{"formula": "InAsTe3", "sg": "Cmc21", "case": "element: In", "xc": "r²SCAN, initial state alone", "mean initial-state estimate of the In 3d5/2 binding energy [eV]": 443.64, "range of the initial-state estimates of In 3d5/2 over the sites [eV]": 0.00}
{"formula": "eta-Hf3N2", "sg": "R-3m", "xc": "r2SCAN", "bulk modulus [GPa]": 223}
{"formula": "La4 O1 Sn2", "sg": "I4/mmm, No. 139", "xc": "r2SCAN", "volume [Å³ per atom]": 30.1}
{"formula": "Mn2 Nb1 Ni9", "sg": "P4/mmm, No. 123", "xc": "r2SCAN", "shear modulus [GPa]": 100, "Young's modulus [GPa]": 256}
{"formula": "n = 3 Ruddlesden–Popper Sr4Ti3O10", "xc": "HSE06 (on a learned potential's structures, which DFT didn't relax again where its forces were small, with any size correction from that potential's own relaxations, and in HSE06's lattice)", "migration barrier for interstitial H in all three directions, by HSE06 [eV]": 0.884}
{"formula": "Bi10 Ca2 O17", "sg": "P1, No. 1", "xc": "r²SCAN+rVV10", "volume [Å³ per atom]": 16.7}
{"formula": "Ca2PdIn3", "sg": "Cm", "xc": "r2SCAN", "volume [Å³ per atom]": 25.1}
{"formula": "C8 Nb1 Zr7", "sg": "Fm-3m, No. 225", "xc": "r2SCAN", "shear modulus [GPa]": 182, "Young's modulus [GPa]": 437}
{"formula": "Ga4 S4 Si1", "sg": "Pa-3, No. 205", "xc": "r2SCAN", "magnetic moment [μB per atom]": 0.00}
{"formula": "MgCu2-type YNi2 (311)", "case": "spin polarization neglected", "xc": "r2SCAN", "surface energy [J/m²]": 1.62}
{"formula": "Cu15 In1 Zn4", "sg": "P4/mmm, No. 123", "xc": "r2SCAN", "shear modulus [GPa]": 48, "Young's modulus [GPa]": 129}
{"formula": "Ag1 Na1 Te1", "sg": "Pnma, No. 62", "xc": "HSE06", "calculated band gap [eV]": 1.25}